Simulation summary

crystal & space group & theory & formation energy from the elements [eV per atom] & lab value \\
\hline
MgV3O8 & P1 & r2SCAN meta-GGA & -2.61 & - \\
Ba4BiAsO & I4mm & r²SCAN+rVV10 & -1.77 & - \\
MgHgO2 & R-3m & r2SCAN meta-GGA & -1.69 & - \\
Mg2FeO2(BO3) ludwigite & - & r²SCAN+U & -2.64 & - \\
Ni3In2Se2 shandite & - & r2SCAN meta-GGA & -0.36 & - \\
orthorhombic Sr2Ge & Pnma & r2SCAN meta-GGA & -0.65 & - \\
α-NbO2 & - & r2SCAN meta-GGA & -2.79 & formation enthalpy -190 kcal/mol (298 K) \\
Sr2HfS4 & Pbca & r²SCAN+rVV10 & -2.17 & - \\
VNiAs & Pnma & DFT (PBEsol) & -0.47 & - \\
YCoGe2 & Cmcm & r2SCAN meta-GGA & -0.61 & - \\
BaAu3Ge & P4/nmm & r2SCAN meta-GGA & -0.58 & - \\
Li4ScF7 & F-43m & r2SCAN meta-GGA & -3.52 & - \\
Er4AgAl12 & Im-3m & r2SCAN meta-GGA & -0.43 & - \\
Cr2Ir2C & R-3m & DFT (PBEsol) & -0.21 & - \\
CsNa2FeO3 & Cmcm & r²SCAN+U & -1.65 & - \\
MnRh4Sn6 & I-42m & r2SCAN meta-GGA & -0.38 & - \\